Simulation summary

| Crystal | Symmetry | Case | Functional | Remark | Result |
|---|---|---|---|---|---|
| Ag₂Nb | Immm | - | MACE-MPA-0 (machine-learned potential) | without LO-TO splitting | top optical phonon 163 cm⁻¹ |
| HfO₃ | Cmcm | - | TPSS | - | calculated band gap 3.24 eV |
| Ti₆C₅N | C2/m | - | AM05 | - | calculated band gap 0.00 eV |
| NiPt₂Ti₃Si₃ | P3m1 | - | PBEsol | - | hole mass (harmonic mean over directions) 1.880 m_e |
| V₂MgO₅ | Cmcm | +3.38% shear deformation between [001] and [100] | PBEsol+U | - | largest spin moment on one atom 1.031 μB |
| HfKCs₂OF₅ | I4mm | - | LDA | - | bulk modulus 49 GPa |
| AlCa₃O₄F | I4/mcm | - | HSE06 | - | calculated smallest direct gap 6.840 eV |
| CdMgS₂ | P4/mmm | in the MgCdSe₂ lattice | PBEsol | - | elastic constant C44 36.93 GPa; Poisson's ratio (Hill average) 0.235; longitudinal speed of sound in a polycrystal 4.495 km/s; transverse speed of sound in a polycrystal 2.646 km/s; elastic Debye temperature 314.1 K |
| Sn2SeTe | - | sheet | LAK | doubtful: it relaxed to a cell whose proportions differ from the given one's by over 8% | hole mass (harmonic mean over directions) 0.718 m_e |
| MgLa3O | Pm-3m | +2% uniaxial strain along [001] | r²SCAN | - | density of states within about 0.2 eV of the Fermi level 0.731 states/eV per atom; energy relative to the unstrained cell 2.571 meV/atom; uniaxial stress, positive in tension 1.573 GPa |
| TaW2B4 | Immm | +1.12% shear strain between [100] and [010] | PBEsol | doubtful: the differences between the cells may be largely numerical noise or rounding | reflectance at 589 nm 68.33 %; refractive index at 589 nm 2.697; extinction coefficient at 589 nm 4.516; refractive index at 193 nm 2.190; extinction coefficient at 193 nm 2.302 |
| YSb2O4Cl | P4/mmm | - | PBEsol | - | mean electron mass 0.25 electron masses |
| Au₄Li₃NaBr₈ | R-3m | -1.2% (0001) biaxial strain | vdW-DF2 | - | volume 29.9 Å³ per atom |
| Ba₅Sb₂OTe | P4/mmm | - | LAK | - | energy of formation -1.73 eV per atom |
| Co₅Nb | Cmmm | alternating spin-up and spin-down (100) planes | PBEsol+SOC | - | net moment 0.00 μB per atom |
| Ga₃Rh₄Ge | R3 | - | r²SCAN | - | density of states within about 0.2 eV of the Fermi level 0.541 states/eV per atom |